{"compound": "Zr₂Se (010) contact to ZrS₂ (0001)", "method": "r²SCAN+rVV10 with HSE06 band edges", "remark": "this method failed a lab check: a barrier's change between two metals on one substrate", "electron barrier [eV]": 0.148, "hole barrier [eV]": 1.52}
{"compound": "Al₀.₁₈₇₅Ga₀.₈₁₂₅N/Al₀.₅Ga₀.₅N heterojunction, strained to Al₀.₁₈₇₅Ga₀.₈₁₂₅N (0001)", "method": "HSE06 + SOC", "electron barrier from the first layer into the second [eV]": 0.361, "calculated first layer's gap [eV]": 3.60, "calculated second layer's gap [eV]": 4.20}